CsLi₂(OH)₃ [P2₁/m, no. 11] was studied in r2SCAN, where its vibrational free energy at 50 K equals 139 meV per atom, its vibrational free energy at 100 K equals 137 meV per atom, its vibrational free energy at 200 K equals 127 meV per atom, its vibrational free energy at 298 K equals 111 meV per atom, its vibrational free energy at 600 K equals 30 meV per atom and its vibrational free energy at 1000 K equals -125 meV per atom.